Computed values

compound  method  remark  result
melt-quenched amorphous hafnium silicon niobium oxide (Hf$_{0.58}$Si$_{0.25}$Nb$_{0.17}$O$_{2.085}$)  r²SCAN+rVV10  a learned potential made the glass  harmonic vibrational heat capacity per unit mass at 100 K 0.142 J/(g K); harmonic vibrational heat capacity per unit mass at 150 K 0.212 J/(g K); harmonic vibrational heat capacity per unit mass at 200 K 0.267 J/(g K); harmonic vibrational heat capacity per unit mass at 250 K 0.310 J/(g K); harmonic vibrational heat capacity per unit mass at 300 K 0.343 J/(g K); harmonic vibrational heat capacity per unit mass at 400 K 0.388 J/(g K)
melt-quenched amorphous AlHfON (29.4 at.% Al, 12.6 at.% Hf, 35.4 at.% O and 22.6 at.% N)  r²SCAN with HSE06's shift  a learned potential made the glass  computed Tauc-plot optical bandgap 4.173 eV; index of refraction (n) for 633 nm light 2.034